Calculated properties

Task: estimate the r²SCAN+rVV10 result for RbLi₆TaO₆ (rubidium lithium tantalum oxide) (R-3m, rhombohedral).
Answer: heat of formation -2.41 eV atom⁻¹